Calculated properties

compound; space group; system; method; calculated Eg^dir [eV]
B6NP5; P3m1; -; r²SCAN; 1.081
BaSr2Tl3S3Cl3; Cm; +2% biaxial strain in the (001) plane; HSE; 3.305
NaAcSbH; P-6m2; +1% uniaxial strain along [0001]; r²SCAN; 1.211
β-sodium azide; -; -; HSE; 5.900